Calculations on LaAsO3 (R3m) with PBEsol yield a shear modulus (Hill average) of 12.39 GPa, a Young's modulus (Hill average) of 34.41 GPa, an elastic constant C11 of 124.4 GPa, an elastic constant C12 of 93.73 GPa and an elastic constant C13 of 42.72 GPa.